{"compound": "bare W(110)", "system": "MoO2Br2 adsorbed on a full inhibitor layer of (dimethylamino)trimethylsilane (bound by SiMe3(NMe2) → SiC5H14N* + ½ H2; 2.0 per nm²), 1.48 nm² cell, gas at 10 Pa", "method": "transition-state theory on rev-vdW-DF2//r2SCAN+rVV10", "remark": "not checked against measurements; with estimated vibrations", "log10 of the equilibrium fractional coverage by the intact molecule, ignoring reactions (400 °C)": 0.0}
{"compound": "a-HfO₂ with 6.7 F/nm²", "system": "MoCl5 adsorbed on a full inhibitor layer of butanethiol (bound by BuSH + F* → C4H9S* + HF; 4.2 per nm²), 1.19 nm² cell, gas at 10 Pa", "method": "transition-state theory on rev-vdW-DF2//r2SCAN+rVV10", "remark": "not checked against measurements; one patch of a glass that a learned potential made; the slab has a lower form; with estimated vibrations", "log10 of the equilibrium fractional coverage by the intact molecule, ignoring reactions (400 °C)": -8.3}
{"compound": "bare ruthenium(0001)", "system": "trihydrido(trimethylamine)aluminium adsorbed on a full inhibitor layer of (dimethylamino)trimethylsilane (bound by SiMe3(NMe2) → SiC5H14N* + ½ H2; 1.9 per nm²), less one molecule per cell,, 1.57 nm² cell, gas at 10 Pa", "method": "transition-state theory on r2SCAN+rVV10", "remark": "not checked against measurements; with estimated vibrations", "log10 of the equilibrium fractional coverage by the intact molecule, ignoring reactions (250 °C)": 0.0}
{"compound": "pristine (100) surface of TiN", "system": "(1,3-cyclohexadiene)(p-cymene)ruthenium adsorbed on a full inhibitor layer of butanethiol (bound by BuSH → C4H9S* + ½ H2; 5.6 per nm²), less one molecule per cell,, 1.78 nm² cell, gas at 10 Pa", "method": "transition-state theory on r2SCAN+rVV10", "remark": "not checked against measurements; the reference layer relaxed to a lower form; with estimated vibrations", "log10 of the equilibrium fractional coverage by the intact molecule, ignoring reactions (250 °C)": -9.3}
{"compound": "amorphous SiO₂ surface with an OH density of 4.1 nm⁻²", "system": "TiBr4 adsorbed on a full inhibitor layer of (dimethylamino)trimethylsilane (bound by SiMe3(NMe2) + H* → SiC3H9* + C2H7N; 2.8 per nm²), less one molecule per cell,, 1.45 nm² cell, gas at 10 Pa", "method": "transition-state theory on HSE06-D3(BJ)//r2SCAN+rVV10", "remark": "not checked against measurements; one patch of a glass that a learned potential made; the slab has a lower form; with estimated vibrations", "log10 of the equilibrium fractional coverage by the intact molecule, ignoring reactions (400 °C)": -8.4}